First-principles data

Within transition-state theory on HSE06-D3(BJ)//r2SCAN+rVV10 with a ωB97M-V cluster correction, the etch step (*Ge)2(*GeH)Ge(OH) + HF(g) + H2O(g) → (*Ge)(*GeH)GeF(OH) + *GeH + H2O(g) (HF breaking the Ge-Ge back bond, with H2O as the proton's relay) on germanium (100)-(2×1) surface whose dimers each carry one OH and one H, with OH always on the same side of the row (the Ge atom with initial neighbours O 1.80 Å, Ge 2.44 Å, Ge 2.45 Å, Ge 2.52 Å, cleaving its 2.44 Å bond, 1.28 nm² slab cell) (remark: r2SCAN+rVV10 missed its lab check on barriers; a higher saddle may lie on the way) is found to have a common logarithm of the rate coefficient in s⁻¹ for crossing the barrier from the adsorbed state at 25 °C of -24.2, a common logarithm of the rate coefficient in s⁻¹ for crossing the barrier from the adsorbed state at 250 °C of -8.4 and a common logarithm of the rate coefficient in s⁻¹ for crossing the barrier from the adsorbed state at 600 °C of 0.1.